First-principles data

Q: What does DFT (r2SCAN) give for Ag2FeGeSe4 (Pmn2_1) (remark: not the ground state)?
A: The largest atomic spin magnetic moment is 3.399 Bohr magnetons.